Calculated properties

compound, system, theory, remark, result
Ti at the grain boundary of a Σ7 (321)[-111] symmetric tilt bicrystal of bcc Mo, "sitting substitutionally on Mo positions, solute excess counted as 1.08 solute atoms per nm²", PBEsol + Landauer transport, the same calculation in r2SCAN missed its lab check on pure metals' clean boundaries; the solute hardly binds there; the solute's site lies off the boundary plane; may not be converged, specific resistance added to the clean boundary's 0.045 fΩ m²; specific resistance 0.783 fΩ m²; mean electron reflection probability 49.1 %; Landauer conductance per area 0.6272 ×10¹⁵ S/m²
a-InGaZnO4, "O atom (bonded to 1 In, 1 Ga and 1 Zn; 3.12 Å from the defect) at an O vacancy (charge +2; the missing O was bonded to 3 In and 1 Ga; nearest metals In at 2.1 Å, Ga at 2.3 Å, In at 2.5 Å, In at 3.0 Å and Ga at 3.3 Å)", DFT (r2SCAN), "not checked against measurements; a learned potential made the glass; includes a lasting rearrangement of the glass; without the cell's charged background, about 0.2 eV higher per unit of positive charge; with the core hole its sign may differ", initial-state O 1s binding-energy shift (relative to its element's mean in the defect-free film) -0.26 eV; initial-state O 1s binding-energy shift (relative to the same atom without the defect) -0.08 eV
Ru(chd)(CO)3 adsorbed on Ru(0001) precovered with 10.1 H per nm², "1.59 nm² cell, chd: 1,3-cyclohexadiene", r²SCAN+rVV10//rev-vdW-DF2, the same calculation in rev-vdW-DF2 missed its lab check on clean surfaces; the search may have missed a lower arrangement of the layer, adsorption energy (negative if bound) -3.73 eV; change in adsorption energy from the clean surface (positive if weaker) 0.66 eV
"amorphous Si3N4, surface groups: 4.3 NH2/nm² + 4.3 NH/nm²", "reaction N-H* + Mo(MeCp)(CO)2(NO) → N-Mo(CO)2(NO)* + MeCpH (Mo(MeCp)(CO)2(NO) = dicarbonyl(methylcyclopentadienyl)(nitrosyl)molybdenum) at a full inhibitor layer of acetic acid (bound by AcOH + NH2* → C2H3O2* + NH3; 4.3 per nm²), supercell area 1.16 nm², p_gas = 10 Pa", transition-state theory on HSE06-D3(BJ)//r²SCAN+rVV10, not checked against measurements; its edge-sharing tetrahedra may be unusually reactive; one patch of a glass that a learned potential made; the slab has a lower form; with estimated vibrations, "log10 of the net rate per site in s⁻¹, ignoring competing reactions (150 °C) -26.7; log10 of the net rate per site in s⁻¹, ignoring competing reactions (250 °C) -22.0; log10 of the net rate per site in s⁻¹, ignoring competing reactions (350 °C) -18.9"
α-cristobalite SiO2(101) with 4.9 single silanols per nm², "O atom (in Cl2HHfO; bonded to H and Hf; accepting an H bond from O) of the adsorbed product of the step O-HfCl3* + H2O → O-HfCl2(OH)* + HCl (earlier: HfCl4 binds at O-H and loses Cl as HCl), coverage 0.61 per nm²", PBEsol ΔSCF on r²SCAN+rVV10 geometries, "its lab check passed, but had no case like this; the product may have lower forms", "core-level O 1s binding energy (from the vacuum level of the adsorbate-free surface, calibrated to one measured line) 538.07 eV; core-level O 1s binding-energy shift (relative to the substrate's own line) 0.13 eV"
amorphous HfOF2, "reaction HfCl2* + F* + SiCl4(g) → HfCl3* + SiFCl3(g) at a top Hf atom (originally bonded to 6 F), 1.39 nm² cell", ωB97M-V//r²SCAN+rVV10, not checked against measurements; one site of one small amorphous model, reaction energy of the ligand's uptake -0.23 eV
AlN (aluminum nitride), "V_Al–Y_Al center, overall spin moment 1 μB when the defect charge is -2, 0 μB when it is -3, metastable arrangement when it is -2", HISS, such values missed their lab check, emission width at 0 K (electron capture at charge -2) 0.54 eV; emission width at 0 K (hole capture at charge -3) 0.51 eV
isolated slab with 8 metal-atom layers built from bulk P42/nmc HfO2 in the (112) orientation, "1 adsorbed HF per face per 36 Å² surface unit cell, indices based on a 3.6 × 3.6 × 5.2 Å unit cell", r²SCAN+rVV10, not checked against measurements; it may have no barrier to the lower form; only metastable, "change from the bulk in the spacing between cation layers 1 and 2 (counted from the surface, mean of both faces) -8.2 %; change from the bulk in the spacing between cation layers 2 and 3 (counted from the surface, mean of both faces) 3.4 %; change from the bulk in the spacing between cation layers 3 and 4 (counted from the surface, mean of both faces) 0.7 %; change from the bulk in the spacing between cation layers 4 and 5 (counted from the surface, mean of both faces) -0.9 %"